Computed values

[DFT-r2SCAN] non-crystalline In-Zn oxide of metal composition In:Zn = 1:1, O atom (bonded to 3 In and 1 Zn; 2.80 Å from the defect) at interstitial H (charge -1; as H on metal; nearest metals In at 1.7 Å, In at 1.9 Å, In at 2.7 Å, In at 2.8 Å and In at 3.4 Å) (remark: not checked against measurements; a learned potential made the glass; usually not the lowest form at this charge; without the cell's charged background, about 0.2 eV higher per unit of positive charge; with the core hole its sign may differ): O 1s binding energy shift in the initial-state approximation, relative to the O mean in the pristine film = 0.46 eV, initial-state O 1s core-level binding energy shift relative to the same atom in the defect-free structure = 0.17 eV
[harmonic transition-state theory on RPBE//rev-vdW-DF2] Zn(C₂H₅)₂* dissociation into Zn(C₂H₅)* and C₂H₅* on Ir(111) (remark: it probably has a faster way to split; further bonds break past the saddle): log10 k_fwd (s⁻¹) at 200 °C = 12.2, log10 k_fwd (s⁻¹) at 300 °C = 12.2, log10 k_fwd (s⁻¹) at 400 °C = 12.3, log10 kb (s⁻¹ per site, unit coverages) at 300 °C = -1.2, log10 of the reactive sticking probability at 300 °C = -6.1
[r2SCAN with half a core hole] amorphous-phase InGaZnO₄, O atom (neighbours Ga at 1.83 Å (which has 4 O), Zn at 1.95 Å (4 O), In at 2.06 Å (5 O); 2.53 Å from the defect) at an O vacancy (charge 0; the missing O was bonded to 1 In and 2 Zn; nearest metals Zn at 1.9 Å, In at 1.9 Å, Zn at 2.3 Å, Ga at 2.8 Å and Ga at 3.0 Å), 1 eV line broadening, absolute energy scale set by the measured peak of ZnO (remark: such values missed their lab check; a learned potential made the glass): X-ray absorption onset E_onset at the O K edge (0.25 Mb criterion) = 531.37 eV, centroid energy of the O K-edge absorption spectrum between 528 and 548 eV = 538.59 eV, O K-edge XANES peak energy (peak 1 of 3) = 533.4 eV, energy of the 2nd of 3 maxima in the oxygen K-edge X-ray absorption spectrum = 538.7 eV, energy of the 3rd of 3 absorption maxima at the oxygen K edge = 543.7 eV
[optB88-vdW//rev-vdW-DF2] reaction NH₃* + Br* → NH₂* + HBr* on the Mo(321) surface (remark: the same calculation in rev-vdW-DF2 missed its lab check; only an estimate, as no saddle converged): activation energy relative to the separately adsorbed reactants = 1.60 eV
[r2SCAN+rVV10] α-quartz SiO2(0001) with 9.7 geminal silanols per nm², etch step (*O)2SiF2 + NH3(g) → (*O)SiF2(NH2) + *OH (NH3 breaking the Si-O back bond), 1.44 nm² cell (remark: charges from the smooth valence density): total Bader charge of the gas-derived atoms at the transition state = 0.05 e, total Bader charge Q of the gas-derived atoms in the adsorbed-product structure = -0.02 e
[scalar-relativistic Hartree-Fock] pair of neutral F and Se atoms in vacuum, spin treatment: unrestricted, state: lowest found (remark: unlike r2SCAN's): net number of unpaired electrons at 0.25 Å = 3, net number of unpaired electrons at 0.3 Å = 3
[PBEsol + defect scattering theory] tetragonal molybdenum disilicide (MoSi₂) (space group I4/mmm), iridium on the molybdenum site (Ir(Mo)) (remark: not checked against measurements; only the initial slope, as a whole at.% may add far less; may not be converged with the cell's size): direction-averaged residual resistivity per atomic percent in the dilute limit = 128 μΩ cm per at.%
[LAK on r2SCAN geometries] amorphous-phase In₂O₃, O atom (bonded to 4 In; 3.89 Å from the defect) at interstitial H (charge +1; as a hydroxyl; nearest metals In at 2.6 Å, In at 2.6 Å, In at 2.7 Å, In at 3.1 Å and In at 3.3 Å) (remark: such values missed their lab check; a learned potential made the glass): ¹⁷O quadrupole coupling constant (C_Q) = -1.75 MHz
[r2SCAN (VASP)] Al (space group Fm-3m), W on Al's site at the intrinsic stacking fault on (111), relative to its site in the bulk (remark: not checked against measurements; a relaxation didn't converge; the reference site may not be converged): relative energy of the site with local hexagonal stacking at a distance of 1.2 Å from the middle of the fault = -0.029 eV, E_site at d = 3.5 Å from the fault center (cubic layer) = 0.064 eV, E_site at d = 5.8 Å from the fault center (cubic layer) = -0.060 eV, E_site at d = 10.4 Å from the fault center (cubic layer) = -0.081 eV
[r2SCAN+rVV10] polar orthorhombic (Pca21) ZrO2 with Sr on 3.12% of the cation sites and W on 3.12% of the cation sites, stress-free, one quasi-random Zr30SrWO64 cell: mean BEC of Sr = 2.65 e, mean BEC of Zr = 5.39 e, mean BEC of W = 6.78 e, mean BEC of O = -2.67 e
[ωB97M-V//PBE0-D3(BJ)] gas-phase reaction Y(OEt)3 + NH3 → Y(NH2)(OEt)2 + EtOH (remark: not checked against measurements; the saddle lies below the separated products; the reactants first form a complex; the barrier from the reactants' complex may be much higher): HTS − ΣH(separated reactants) at 298 K, one step = -26.9 kJ/mol, Δ‡G (one step, 298 K, 1 bar, from separated reactants) = 25 kJ/mol, Δ‡G (one step, 500 K, 1 bar, from separated reactants) = 60 kJ/mol, Δ‡G (one step, 700 K, 1 bar, from separated reactants) = 96 kJ/mol
[transition-state theory on HSE06-D3(BJ)//r2SCAN+rVV10] amorphous Si3N4 with 4.3 NH2 and 4.3 NH per nm², MoCl5 adsorbed on a full inhibitor layer of benzenethiol (bound by PhSH + NH2* → C6H5S* + NH3; 3.4 per nm²), less one molecule per cell,, 1.16 nm² cell, gas at 10 Pa (remark: not checked against measurements; one patch of a glass that a learned potential made; the slab has a lower form; with estimated vibrations): log10 θeq of the intact molecule at 400 °C, neglecting reactions = -4.5
[DFT-HSE06] an O vacancy near the interface of amorphous HfO2 on amorphous InGa3Zn2O8, 0.2 Å into the amorphous HfO2 from interface 1, total charge +2, reaction: H in the O vacancy + H on a nearby anion → the vacancy + H2 (remark: one path at one site in one model; an end point may not be fully relaxed; the reactants have a lower arrangement; the products have a lower arrangement; not checked against measurements): energy of reaction (final minus initial state) = -0.11 eV
[scalar-relativistic r2SCAN] an isolated pair of neutral Y and Ta atoms, lowest electronic state found, the interaction energy over the bare nuclei's repulsion (remark: not checked against measurements): φ(r = 0.35 Å) = 0.0821, φ(r = 0.4 Å) = 0.0643, φ(r = 0.45 Å) = 0.0510, φ(r = 0.5 Å) = 0.0402, φ(r = 0.6 Å) = 0.0252, φ(r = 0.7 Å) = 0.0166
[r2SCAN+rVV10//rev-vdW-DF2] CH₃C(C)CC(CH)CH₃* dissociation into CH₃C(C)CCCH₃* and CH* on Ru(10-11) (remark: the same calculation in rev-vdW-DF2 missed its lab check): activation energy from the adsorbed reactant = 0.65 eV
[r2SCAN-D4//ωB97X-D3(BJ)] gas-phase dissociative ionization e⁻ + Mn(EtCp)2 → Mn(EtCp)⁺ + EtCp + 2 e⁻ (remark: not checked against measurements; a ground state's spin is unsure): thermodynamic threshold energy at 0 K = 9.61 eV
[ωB97X-D3(BJ)] gaseous WH(O)2Cl: dipole moment = 2.14 D
[RPBE//rev-vdW-DF2] Me-amd adsorbed on Al/Ni-terminated NiAl(110) precovered with 12.8 Al per nm², 0.94 nm² cell, Me-amd: N,N'-dimethylacetamidinate (remark: the same calculation in rev-vdW-DF2 missed its lab check on clean surfaces): formation energy w.r.t. CH₄(g) + NH₃(g) + H₂(g) = 5.05 eV, weakening of adsorption relative to the clean surface (positive if weaker) = -0.01 eV
[LAK ΔSCF on r2SCAN geometries] a-InGaZnO (In:Ga:Zn = 2:1:3), Ga atom (neighbours O at 1.86, 1.91, 1.96, 1.99 and 2.02 Å; nearest metal Ga at 2.94 Å), pristine, quenched model 1 (remark: not checked against measurements; a learned potential made the glass): Ga 2p binding energy relative to the average for gallium in the defect-free film = 0.04 eV
[r2SCAN on r2SCAN+rVV10 geometries] hydrogenated amorphous silicon carbon nitride (SiCN:H) with 39 at.% H (model composition Si₃₆N₂₂C₂₈H₅₄), one NH3 molecule, single-cell bottleneck, center-to-nearest-atom distance 1.88 Å in the pristine glass, closest gas–glass approach 1.65 Å between H and H (remark: not checked against measurements; the glass is a bond-switching model; a lower path may be missing): activation energy of permeability (peak of the lowest-barrier path across the glass, gas-phase reference) = 0.33 eV, diffusion barrier (highest point on the lowest-barrier path through the glass, relative to the lowest-energy site) = 1.40 eV
[rev-vdW-DF2] CH₃ adlayer on the Si-terminated RhSi(011) surface (MnP-type structure, axes b < a < c), slab cell with a surface area of 1.58 nm² (remark: not checked against measurements; a forced packing, past saturation): integral adsorption energy per adsorbate at 11.4 nm⁻² (negative if bound) = -1.71 eV
[RPBE//rev-vdW-DF2] reaction hfac* + O* → CF3C(O)CC(CF3)O* + OH* on Rh(111), hfac: hexafluoroacetylacetonate (remark: not checked against measurements): energy change of the surface reaction, each species adsorbed on its own = 0.15 eV
[DFT-r2SCAN] diffusion of the Si vacancy along the (211) twin boundary in C11b WSi2 (remark: not checked against measurements): defect segregation energy, E_seg, from the WSi₂ bulk to the boundary (negative for attraction) = -0.99 eV
[rev-vdW-DF2] Si (001) (2×1 phase, H-capped elsewhere), band of the antisymmetric deformation of GeH3 bonded to Si (4 modes per cell) at the reacting site after the step Ge2H6(g) → GeH3* + GeH3* (at the two atoms of one dimer (bare Si and bare Si)), 2.4 nm² per periodic cell (remark: the product may have lower forms): intensity-weighted mean harmonic frequency = 847 cm⁻¹